Calculated properties

According to PBE, the Ni2InSb (100) surface [Pmn21] (d_slab = 5.7 Å) has a mean nearest-neighbour distance of 2.542 Å, a slab thickness d between the centres of the outermost atoms of 4.198 Å and a smallest interatomic separation of 2.485 Å.
According to r2SCAN, a two-dimensional structure of Ge2C3 [R3m] (1-layer slab) (remark: doubtful) has an E_vac − E_F of 4.75 eV.
According to r2SCAN+D3(BJ), CuPt-ordered Ga2AsSb [R3m] (remark: doubtful) has a density of states N(E) averaged over approximately E_F ± 0.2 eV of 0.009 states/eV per atom.
At the PBE level, BaPbHfZrO6 [Pmmm] (remark: doubtful: it includes the strain energy of another functional's geometry) shows a formation energy per atom of -3.00 eV atom⁻¹.
At the r2SCAN level, Ta substituting for Hf in HfTiSi4 [F222] (1 in 6) (remark: doubtful: it includes the strain energy of another functional's geometry) shows a substitutional energy of -0.12 eV.
According to PBEsol, the CoRuGeSi (110) surface [P4mm] (d_slab = 4.4 Å) has a density of states N(E) averaged over approximately E_F ± 0.2 eV of 1.151 states/eV per atom.
According to EAM (force field), the (110) surface of B2 MgAg [Pm-3m] (7.0 Å film) has an E_surf of 0.66 J/m2.
According to SevenNet-0 (machine-learned potential), TiHf2NbO8 [C2/m] has a formation energy per atom of -3.14 eV atom⁻¹.
According to PBEsol, GaB2Al3As6 [P31m] has a volume of 19.5 A^3/atom.
According to PET-MAD-S 1.6+D3(BJ) (machine-learned potential), a neutral sulfur interstitial in Sb6SSe4Te4 [Cm] (30-atom cell, chemical potentials of the pure elements) has a formation energy E_f of 0.94 eV.
At the Stillinger-Weber (force field) level, ordered CdTe0.25S0.75 [P-43m] shows a Hill shear modulus of 33.65 GPa, a VRH-averaged elastic modulus E of 84.04 GPa, a ΔE_mix vs. F-43m CdTe and F-43m CdS of 33.92 meV/atom, a Poisson's ratio ν_H in the Hill approximation of 0.249, an aggregate compressional wave velocity V_P of 4.406 km s⁻¹ and a S-wave velocity of the polycrystalline material of 2.548 km s⁻¹.
At the PBE level, TiRuNiAl [P4mm] shows a density of states N(E) averaged over approximately E_F ± 0.2 eV of 0.370 states/eV per atom and an average v_F of 3.715 10⁵ m/s.